Computed values

## bare (0001) face of ruthenium, reaction WF6 → WF5* + F*, 1.01 nm² cell
rev-vdW-DF2//r2SCAN+rVV10 results
remark: not checked against measurements
reaction energy with the products still adsorbed and the surface annealed, referenced to the separated reactants: -0.90 eV

## bare Mo(110), reaction Hf(NMe2)4 → C8H23HfN4* + H* (by C-H scission; Hf(NMe2)4 = tetrakis(dimethylamido)hafnium) at a full inhibitor layer of (dimethylamino)trimethylsilane (bound by SiMe3(NMe2) → SiC5H14N* + ½ H2; 2.0 per nm²), 1.54 nm² cell
r2SCAN+rVV10 results
remark: not checked against measurements; the inhibitors move aside, over an unknown barrier
reaction energy from the separated reactants to the adsorbed products: 0.09 eV